Q: What does HSE06 give for Al2O3/Al0.25Ga0.75N(0001) interface with a nearby aluminum vacancy (Al0.25Ga0.75N (0001) Ga-face against Al2O3, interface 1, 6.0 Å into Al0.25Ga0.75N, site bonded to 4 N) (remark: one site in one model; this method missed its lab check)?
A: The isotropic 14N hyperfine parameter at the most spin-polarized atom in charge state 0 is 11.6 MHz.